beta1-trinickel silicide, Rh substituting for Ni (Rh<sub>Ni</sub>), 1 out of 24 | HISS+SOC | DOS near E<sub>F</sub> (about ±0.4 eV): 0.421 states/eV per atom
ordered Hf<sub>0.2</sub>Ti<sub>0.8</sub>C (I4/m, #87), neutral Ti vacancy (V<sub>Ti</sub>), supercell size: 40 atoms | optB88-vdW | DOS near E<sub>F</sub> (about ±0.4 eV): 0.241 states/eV per atom